According to DFT (r2SCAN), monoclinic AgO7Si2Zr in C2, no. 5 has an isochoric specific heat capacity (298 K) of 0.515 J/(g K).

According to DFT (r2SCAN), triclinic AgBaF5 in P-1, no. 2 has a static dielectric constant κ of 9.1.